Simulation summary

Formula  Space group  System  Theory  Calculated E$_g$^dir [eV]
cesium hexafluorotitanate(IV)  No. 225  (110) slab, 6.4 Å thick film  optB88-vdW  5.146